At the DFT-LDA level, a neutral Fe vacancy in a sheet of FePd2O6 (36-atom cell) shows a work function of 7.68 eV.
According to DFT (PBEsol), the (100) surface of Zr2Sn in Pnma (11.8 Å film) has a work function of 3.69 eV.
At the HISS level, a thin (001)-oriented layer of ordered Mg2In2.5Ga0.5 (about 14 Å thick (on the ordered crystal's own axes), with Hg for the outermost In) shows a work function of 3.94 eV.
According to HISS+SOC, orthorhombic MoZr2Si6 (001) in C222 (20.0 Å film) has a work function of 3.26 eV.
At the mBEEF level, a (001) film of Sc3Se (about 8 Å thick, with Al for the outermost Sc) shows a work function of 4.20 eV.
At the r2SCAN meta-GGA level, orthorhombic Pt2Co (001) in Cmcm (3.8 Å film) shows a work function of 5.36 eV.
At the HISS level, rhombohedral Al4Cu (10-11) in R-3m (9.7 Å film) shows a work function of 4.19 eV.
According to r2SCAN meta-GGA, a thin (110)-oriented layer of Rh8Ti (about 11 Å thick ({100} on the underlying cubic axes), with Ru for the outermost Rh) has a work function of 4.81 eV.
At the DFT (PBEsol) level, a (100) film of Ba2As (about 10 Å thick, with La for the outermost Ba) shows a work function of 2.22 eV.
According to r²SCAN+SOC, tetragonal RuCeAsO (100) in P4/nmm (8.1 Å film) (remark: doubtful) has a work function of 3.78 eV.
According to HSE06 hybrid DFT, rhombohedral Pd3S2 (10-11) in R32 (8.7 Å film) has a work function of 4.98 eV.
According to MS0, the (001) surface of Ir8Ni3 in C2/m (9.3 Å film) has a work function of 4.68 eV.
According to DFT-LDA, orthorhombic Mo3Ti2Si3 (010) in Ibam (9.7 Å film) has a work function of 4.88 eV.
According to r²SCAN+SOC, the (100) surface of CaRh2Si2 in I4/mmm (8.1 Å film) has a work function of 4.16 eV.
According to HSE06 hybrid DFT, tetragonal CuFe2Zr3 (110) in P4/mmm (4.4 Å film) has a work function of 3.72 eV.
According to DFT-LDA, orthorhombic Ga3ZnY4 (010) in Imm2 (10.7 Å film) has a work function of 3.53 eV.
According to DFT-LDA, substitutional P on the C site in a sheet of Sc4C2F3 (1 in 8) (remark: doubtful) has a work function of 4.31 eV.
At the DFT (PBEsol) level, P substituting for Te (site 4 of 4) in a sheet of ZrTiSe2Te2 (1 in 12) shows a work function of 5.15 eV.
According to HSE06 hybrid DFT, tetragonal Cu3RuY4 (110) in P4/mmm (9.6 Å film) has a work function of 3.34 eV.
According to HSE06 hybrid DFT, rhombohedral In2Ta3Se6 (10-11) in R32 (5.0 Å film) has a work function of 4.36 eV.
According to BLYP, rhombohedral ZnRhSr2 (11-20) in R3m (6.5 Å film) has a work function of 1.67 eV.
According to DFT (PBEsol), the (110) surface of TiNbSi4 in F222 (4.1 Å film) has a work function of 4.21 eV.
According to HSE06 hybrid DFT, a thin (101)-oriented layer of Cu3Ag2 (about 8 Å thick, with In for the outermost Ag) (remark: doubtful) has a work function of 4.07 eV.
According to HSE06 hybrid DFT, a (100) film of Ir3Ni (about 8 Å thick) has a work function of 5.50 eV.